First-principles data

r2SCAN + SOC gives Li2PtBr6 (space group P-31m) a valence-band spin-splitting energy of 0.00 meV, a valence-band spin-splitting constant of 0.00 eV Å, a magnitude of the conduction-band spin splitting of 0.00 meV and a coefficient α of the linear-in-k spin splitting in the conduction band of 0.00 eV Å. r²SCAN predicts that Sc2Pr2SrO7 (space group No. 139) has an energy separation between the two highest valence bands of 0.00 eV. r2SCAN+rVV10 gives In2HfF6 (space group P-3m1) a convex hull distance ΔE_hull of 69 meV per atom, a cohesive energy Ec of 4.99 eV atom⁻¹, a crystal density of 5.57 g/cm^3 and a formation energy per atom including spin-orbit coupling of -3.058 eV atom⁻¹. r²SCAN predicts that YLiSe2 (space group No. 166) has a bulk-to-shear modulus ratio of 1.64, a P-wave velocity VP of 4.19 km/s, a vt of 2.43 km/s, a mean sound speed of 2.70 km/s, a θD of 282 K and a κL,min of 0.62 W/(m·K).